Compound & Space group & Theory & Polycrystalline shear modulus in the Voigt-Reuss-Hill approximation [GPa] & VRH Young's modulus [GPa] & Maximum zone-centre vibrational frequency of the computational cell [cm⁻¹] & Poisson's ratio (Voigt–Reuss–Hill average) & v$_{L}$ (polycrystal) [km s⁻¹] & Polycrystalline shear wave velocity [km s⁻¹] \\
\hline
orthorhombic MnInSn & Pmmm, orthorhombic & PET-OMat-S (machine-learned potential) & 25.64 & 60.22 & 209.8 & 0.174 & 2.988 & 1.877 \\